SOGGA predicts that BaMgPd2 [R-3m] has a lowest optical phonon at the zone centre (negative if imaginary) of 61.47 cm⁻¹.

PET-MAD-S 1.6 (machine-learned potential) gives GeSiN$_{2}$O [#8] (+1% (001) biaxial strain) an energy relative to the unstrained cell of 2.113 meV/atom and a mean in-plane stress, positive in tension of 2.669 GPa.

DFT-PBEsol predicts that InAl2PAs2 [P3m1] (-1% uniaxial strain along [0001]) has a theoretical smallest direct gap of 0.969 eV.

DFT-PBEsol predicts that AgTlTe [#63] (remark: doubtful) has a mean electronic relative permittivity of 24.57 and a long-wavelength refractive index (mean over directions) of 4.957.

DFT-PBEsol predicts that MnAu$_{2}$ [#71] (remark: without LO-TO splitting) has a highest zone-center phonon of 189 cm⁻¹.

DFT-r2SCAN predicts that ordered RbSe$_{0.75}$S$_{0.25}$ [#156] has a lowest optical phonon at the zone centre (negative if imaginary) of 37.84 cm⁻¹.

r2SCAN+rVV10 gives TiMoS$_{2}$Se$_{2}$ [#187] a density of states within about 0.2 eV of the Fermi level of 0.396 states/eV per atom.

optPBE-vdW predicts that Sc$_{4}$Zn$_{3}$Si [#166] has a theoretical band gap of 0.00 eV.

PBEsol+D3 gives Sr3BaS4 [P4/mmm] a formation energy of -2.39 eV per atom.

DFT (LDA) predicts that Si$_{2}$CGe [#31] has a volume of 14.3 Å³ per atom.

PET-OMat-S (machine-learned potential) predicts that Hg$_{2}$MgSeTe$_{2}$ [#8] has a formation energy of -0.43 eV per atom.

r2SCAN+D4+SOC predicts that cesium calcium tribromide [#127] has a volume of 36.5 Å³ per atom.